Q: What does DFT-HSE06 give for BaAg2SiTe3Se (space group #8)?
A: The high-frequency dielectric constant is 7.35, the optical index n is 2.71, the double refraction is 0.290, the sub-gap reflectivity R is 0.213 and the α_e is 39.0 Å³ per formula unit.